First-principles data

[LDA] Pt2NiGa (P4/mmm), +6.75% shear strain between [001] and [100]: density of states N(E) averaged over approximately EF ± 0.2 eV = 0.899 states/eV per atom, mean Fermi speed = 2.830 10⁵ m/s, maximum spin magnetic moment on a single atom = 0.000 μB, energy relative to the unstrained structure = 19.73 meV per atom, tangential stress = 7.067 GPa